GeSb₂S₂Te₂ (space group R3m, No. 160), nanosheet, 2-layer stack / HSE03 (remark: doubtful) / ionization potential (IP) 6.5 eV
HfTi₃O₈ (space group C222, No. 21), vanadium replacing titanium (site 1 of 2), 1 of 9 replaced / DFT (PBE) (remark: doubtful: it includes the strain energy of another functional's geometry) / energy of substitution 2.5 eV
CoNiSi₄ (space group R-3m, No. 166), arsenic replacing silicon (4-fold site), 1 of 16 replaced / DFT (PBE) / DOS near E_F (about ±0.4 eV) 0.219 states/eV per atom
AlInO₃ (space group R3c, No. 161) / RPBE / theoretical band gap E_g 2.8 eV
rock-salt HfN (space group Fm-3m), (001) surface, 13.5 Å film / DFT (PBEsol) / γ_surf 1.7 J/m²
alpha-Li₂O, neutral lithium-site vacancy, supercell of 48 atoms / PW91 (remark: doubtful) / net spin magnetic moment per cell 0.347 Bohr magnetons / highest spin moment of any atom 0.037 Bohr magnetons
monoclinic Ga₂O₃(100) slab, slab thickness = 11.9 Å / HSE06@PBE / ionization potential (IP) 8.4 eV
AgCuAl₃ (space group P3m1, No. 156), indium replacing silver, 1 of 6 replaced / DFT (PBEsol) (remark: doubtful) / energy of substitution 1.5 eV
CdZnO₂(11-20) slab (space group P3m1, No. 156), slab thickness = 10.1 Å / DFT (PBEsol) / electron affinity χ 5.1 eV
B₂AsSb(11-20) slab (space group R3m, No. 160), slab thickness = 3.5 Å / hybrid DFT (HSE06) / theoretical band gap E_g 1.9 eV
CaAl₂Si₂(11-20) slab (space group P-3m1, No. 164), slab thickness = 6.2 Å / DFT (PBE) / DOS near E_F (about ±0.2 eV) 0.261 states/eV per atom
ZnO(10-10) slab, slab thickness = 8.5 Å / r2SCANh+D4 / electron affinity χ 4.3 eV; vs experiment: electron affinity = 4.6 eV (single crystal, (10-10) face, sputtered and annealed, extrapolated to time zero after annealing, ARUPS)
cubic BP(110) slab, slab thickness = 19.2 Å / PBE+D3(BJ) / electron affinity χ 5.1 eV
MgCu2-type SrAl2 (space group Fd-3m), neutral Al vacancy, 48-atom cell / DFT (PBEsol) (remark: doubtful: the average over energy may be far from the value at the Fermi level itself, and can even change the other way) / DOS near E_F (about ±0.4 eV) 0.544 states/eV per atom
SrCa (space group Pmma, No. 51) / PET-OMAD-S (machine-learned potential) / ΔH_mix from the P63/mmc end members Sr and Ca 11.75 meV/atom
β-Si₃N₄(0001) slab, slab thickness = 4.4 Å / PW91 (remark: doubtful: it includes the strain energy of another functional's geometry) / γ_surf 2.9 J/m²; vs experiment: Si3N4 (phase not stated): mean surface energy = 1.8 J/m² (clean powder surface)
Al₂AsBi (space group R3m, No. 160) / PET-MAD-S 1.6 (machine-learned potential) / volume per atom 27 Å3/atom
Cd₂Bi₂S₄IBr (space group Cm, No. 8) / DFT (r2SCAN) / electron effective mass 0.35 mₑ
Hf3TiO8 (space group Immm) / DFT (PBE) / volume per atom 12 Å3/atom
Fe₂Co₂PtNi(110) slab (space group P4/mmm, No. 123), slab thickness = 4.1 Å / DFT (PBEsol) / DOS near E_F (about ±0.2 eV) 0.784 states/eV per atom / highest spin moment of any atom 3.023 Bohr magnetons
AlBN2 (space group R3m), (11-20) surface, 8.5 Å film / PW91 (remark: doubtful: it includes the strain energy of another functional's geometry) / γ_surf 1.4 J/m²
beta-PtI2 (space group P21/c) / PET-OMAD-S (machine-learned potential) / volume per atom 31 Å3/atom
D022 VNi₃ (space group I4/mmm, No. 139), neutral nickel-on-vanadium antisite defect, supercell of 36 atoms / DFT (PBE) / DOS near E_F (about ±0.4 eV) 1.005 states/eV per atom / spin polarization around the Fermi energy -1.86 % / net spin magnetic moment per cell 0.986 Bohr magnetons / highest spin moment of any atom 0.350 Bohr magnetons
Pt₂GeSi (space group Pm, No. 6), antimony replacing germanium (site 4 of 4), 1 of 8 replaced / DFT (r2SCAN) / DOS near E_F (about ±0.4 eV) 0.279 states/eV per atom